Crystal & Space group & Theory & Remark & Electron effective mass [electron masses] \\
\hline
SnSr$_3$Li$_4$GeN$_6$ & #8 & PBEsol & - & 0.27 \\
Rb2KAt3 & P-3m1, #164 & r2SCAN & - & 0.29 \\
CsRbSe (cesium rubidium selenide) & #216 & HSE06 & - & 0.34 \\
Cd$_5$S$_3$SeTe & #44 & PBEsol & - & 0.07 \\
AgBa$_2$TlI$_6$ (silver barium thallium iodide) & #146 & PBEsol+D3 & doubtful & 0.69 \\
Li$_4$Cs$_2$Br$_5$Cl & #121 & PBEsol & - & 0.36 \\
LiRbKSb (lithium rubidium potassium antimonide) & #216 & HSE06 & - & 0.11 \\
ordered AgI$_{0.25}$Cl$_{0.75}$ & #221 & GFN1-xTB (tight binding) & - & 0.62 \\
K2TeO4 & I4/mmm & SCAN+rVV10 & - & 0.65 \\
InTlCaBr$_3$Cl & #8 & r2SCAN & - & 0.57 \\
VZnAgSO$_3$ & #1 & r2SCAN & - & 1.64 \\
B$_3$PAsSb & #156 & vdW-DF-cx & - & 0.31 \\
Ba4B2O6BrCl & P3m1 & PBEsol & - & 0.49 \\
LaSb$_2$O$_4$Br & #123 & HLE17 & - & 0.33 \\
BaIn$_2$SnO$_6$ (barium indium tin oxide) & #146 & r2SCAN+D3(BJ) & - & 0.23 \\
Ca$_2$Si$_3$GeO$_{10}$ & #2 & r2SCAN+rVV10 & - & 0.49 \\